Ca4S3 (R-3m) by rev-vdW-DF2 => V/N 25.5 Å³ per atom
LaCuGe2 (Cmcm) by r2SCAN => V/N 20.1 Å³ per atom